formula & space group & theory & remark & energy of mixing from Mg2Pd2Al and Mg2Au2Al in the Immm structure [meV/atom] \\
\hline
Mg$_{4}$PdAu$_{3}$Al$_{2}$ & C2, #5 & LAK & doubtful: it includes the strain energy of another functional's geometry & -11.36 \\